According to HSE06, La₂As₄O₈BrCl (I4/mmm) (at the lattice parameters of La₂Sb₄O₈BrCl) has a computed E_g (direct) of 1.198 eV.